Calculations on the (0001) face of thallium dysprosium sulfide (TlDyS2) [No. 166] with r2SCAN+rVV10 (remark: may be polar) yield a γ_surf of 0.94 J/m2.